First-principles data

PBEsol predicts that triclinic CoGe₇Pd₂Sb (P1) (remark: doubtful: the cell and its end members may not have kept one structure) has a ΔH_mix relative to CoPd₂Sb₈ (P1̄) and CoPd₂Ge₈ (P1̄) of 5.474 meV per atom.

r²SCAN+rVV10 predicts that triclinic CoGe₅Pd₂Sb₃ (P1) (remark: doubtful: it includes the strain energy of another functional's geometry) has a ΔH_mix relative to CoPd₂Sb₈ (P1̄) and CoPd₂Ge₈ (P1̄) of 42.66 meV per atom.